Calculations on one Hf atom on free-standing monolayer 1H-MoS2 with three empty S columns about one ring (at the transition state for passing through) with r2SCAN+rVV10 yield an E_def(sheet) of 2.39 eV.
Calculations on lone Ir atom on a substrate-free pristine 1H-MoS2 single layer (at the transition state for passing through) with r2SCAN+rVV10 yield an E_def(sheet) of 7.39 eV.
With r2SCAN+rVV10, we obtain for Bi single atom on pristine 1T-phase PtSe2 monolayer, free-standing (at the transition state for passing through) an E_def(sheet) of 6.40 eV.
With r2SCAN+rVV10, we obtain for Mg single atom + V_Se(top) in free-standing 1T-PtSe2 monolayer (at the transition state for passing through) an E_def(sheet) of 4.63 eV.
With rev-vdW-DF2, we obtain for one indium atom on an unsupported 1H-phase TaS2 monolayer with one sulfur vacancy on the upper side (at the transition state for passing through) an E_def(sheet) of 4.97 eV.
With r2SCAN+rVV10, we obtain for Al single atom + 2 V_Se2 (adjacent columns) in free-standing 1H-WSe2 monolayer (at the transition state for passing through) an E_def(sheet) of 2.57 eV.
With r2SCAN+rVV10, we obtain for Sn single atom + V_S(top) in free-standing 1T-ZrS2 monolayer (at the transition state for passing through) an E_def(sheet) of 3.50 eV.
With r2SCAN+rVV10, we obtain for Rh single atom on defective free-standing 1H-WS2 monolayer with a four-atom vacancy (1 W + 3 neighbouring S) cut from the upper side (at the transition state for passing through) an E_def(sheet) of 1.54 eV.
With r2SCAN+rVV10, we obtain for single Al atom on suspended graphene with a hexavacancy (one C6 ring missing) whose 6 rim atoms are each saturated with one F (at the transition state for passing through) an E_def(sheet) of 2.10 eV.
Calculations on isolated V atom on free-standing monolayer 1H-MoS2 containing a tilt grain boundary of misorientation angle 21.8° made of 5- and 7-membered rings with S-S homoelemental bonds (at the transition state for passing through) with r2SCAN+rVV10 yield an E_def(sheet) of 1.50 eV.
Calculations on lone Cr adatom on a suspended 1H-MoS2 sheet, one layer thick, where the three S columns around one ring are vacant (at the transition state for passing through) with r2SCAN+rVV10 yield an E_def(sheet) of 1.72 eV.
With rev-vdW-DF2, we obtain for one V atom on free-standing monolayer 1H-TaS2 with one S vacancy in the upper face (at the transition state for passing through) an E_def(sheet) of 3.94 eV.
Calculations on one Mn atom on free-standing graphene with a divacancy whose 4 rim atoms are replaced by O (at the transition state for passing through) with r2SCAN+rVV10 yield an E_def(sheet) of 5.19 eV.
With r2SCAN+rVV10, we obtain for lone V atom on a substrate-free pristine 1H-MoSe2 single layer (at the transition state for passing through) (remark: the top is a crossing of two electronic states) an E_def(sheet) of 4.09 eV.
Calculations on isolated silver atom on a free-standing hexagonal BN monolayer with a divacancy (at the transition state for passing through) with r2SCAN+rVV10 yield an E_def(sheet) of 1.06 eV.
Calculations on single Ti atom on freestanding 1H-WS2 monolayer with an S divacancy formed by removing the top and bottom S atoms of one column (at the transition state for passing through) with r2SCAN+rVV10 yield an E_def(sheet) of 5.84 eV.
Calculations on Pt single atom on defective free-standing 1H-MoS2 monolayer with a four-atom vacancy (1 Mo + 3 neighbouring S) cut from the upper side (at the transition state for passing through) with r2SCAN+rVV10 yield an E_def(sheet) of 0.43 eV.
With r2SCAN+rVV10, we obtain for lone Zr atom on a substrate-free pristine 1H-MoS2 single layer (at the transition state for passing through) an E_def(sheet) of 8.49 eV.
Calculations on lone Cs atom on a substrate-free pristine 1H-WSe2 single layer (at the transition state for passing through) with r2SCAN+rVV10 yield an E_def(sheet) of 8.56 eV.
With r2SCAN+rVV10, we obtain for Ga single atom on pristine 1T-phase PtSe2 monolayer, free-standing (at the transition state for passing through) an E_def(sheet) of 4.07 eV.
With r2SCAN+rVV10, we obtain for Li single atom on defective free-standing 1H-WS2 monolayer with a four-atom vacancy (1 W + 3 neighbouring S) cut from the upper side (at the transition state for passing through) an E_def(sheet) of 0.69 eV.
Calculations on Na adatom on a free-standing GaSe monolayer containing a single top-layer Se vacancy (at the transition state for passing through) with r2SCAN+rVV10 yield an E_def(sheet) of 1.96 eV.
Calculations on V single atom on pristine 1T-phase PtSe2 monolayer, free-standing (at the transition state for passing through) with r2SCAN+rVV10 yield an E_def(sheet) of 2.22 eV.
Calculations on Nb adatom on a free-standing GaS monolayer containing a single top-layer S vacancy (at the transition state for passing through) with r2SCAN+rVV10 yield an E_def(sheet) of 5.89 eV.
Calculations on Y single atom on pristine 1T-phase PtS2 monolayer, free-standing (at the transition state for passing through) with r2SCAN+rVV10 yield an E_def(sheet) of 5.96 eV.
With r2SCAN+rVV10, we obtain for lone W atom on a substrate-free pristine 1H-MoTe2 single layer (at the transition state for passing through) an E_def(sheet) of 1.75 eV.
With rev-vdW-DF2, we obtain for one palladium atom on an unsupported 1H-phase NbS2 monolayer with one sulfur vacancy on the upper side (at the transition state for passing through) an E_def(sheet) of 3.09 eV.
With r2SCAN+rVV10, we obtain for one He atom on free-standing monolayer 1H-MoS2 with two S vacancies, one in each face and as close as they can be (at the transition state for passing through) (remark: bonds of the sheet break open) a sheet distortion energy ΔE_dist of 1.43 eV and a total magnetization of 0.00 μ_B.
With rev-vdW-DF2, we obtain for one Rh atom on free-standing pristine monolayer 1H-TaS2 (at the transition state for passing through) an E_def(sheet) of 3.81 eV.
Calculations on lone Rh atom on a substrate-free pristine 1H-MoSe2 single layer (at the transition state for passing through) with r2SCAN+rVV10 yield an E_def(sheet) of 5.40 eV.
Calculations on lone Ag atom on a substrate-free pristine 1H-MoS2 single layer (at the transition state for passing through) with r2SCAN+rVV10 yield an E_def(sheet) of 7.63 eV.
Calculations on one V atom on free-standing monolayer 1H-WSe2 with one Se vacancy in the upper face (at the transition state for passing through) with r2SCAN+rVV10 yield an E_def(sheet) of 4.92 eV.